Simulation summary

At the LDA level, TiNbAl (space group Imm2, #44) shows a N(E) within ~0.2 eV of E$_{F}$ of 1.009 states/eV per atom and a mean carrier speed at the Fermi energy of 2.950 10⁵ m/s.